Computed values

Task: estimate the r2SCANh result for TlAgZn7Be7S16 (space group P1).
Answer: calculated E_g (direct) 1.83 eV, calculated energy gap including spin-orbit interaction 1.84 eV, volumetric mass density 3.94 g/cc and energy relative to the most stable decomposition products 50 meV/atom

Q: What does DFT-r2SCAN give for a neutral C vacancy in UZrC2 (space group I41/amd) (C-rich)?
A: The E_f is 1.83 eV.

Task: estimate the DFT-r2SCAN result for a (110)-oriented surface of NaSr23MnW7N32 (space group Cm) (non-spin-polarized) (remark: perhaps lowered by a distortion).
Answer: surface energy σ 0.94 J m-2

Task: estimate the DFT-r2SCAN result for Nd2Ir2O7 (space group Fd-3m) (species: O2).
Answer: O2 release energy 2.85 eV per molecule and weight fraction released as O2 in the first step 4.5 %